formula & case & theory & remark & result \\
\hline
bare, unpassivated ($\bar{1}$11) surface of the monoclinic polymorph of ZrO$_2$ & surface Zr atom (bonded to 6 O, and to F of the adsorbate; 1.3 Å below the adsorbate-free surface's top heavy atom; one of 2 alike) beside intact adsorbed BF3, adsorption density 0.75 nm⁻² & PBEsol ΔSCF on r2SCAN+rVV10 geometries & its lab check passed, but had no case like this; less sure for a transition metal in a compound & Zr 3d5/2 binding energy shift relative to the substrate peak 0.19 eV \\
chlorinated α-Al$_2$O$_3$(0001) (5.1 terminal Cl/nm², 5.1 bridging OH/nm²) & Zr atom (in C6H18N3Zr; bonded to 3 N, and to O and Cl of the surface) of the adsorbed product of the step O-H* + Zr(NMe2)4 → O-Zr(NMe2)3* + HNMe2, adsorption density 0.73 nm⁻² & PBEsol ΔSCF on r2SCAN+rVV10 geometries & not checked against measurements; the product may have lower forms; less sure for a transition metal in a compound & CLS of Zr 3d5/2 relative to Zr coordinated to 4 N in Zr(NMe2)4 vapour 3.19 eV \\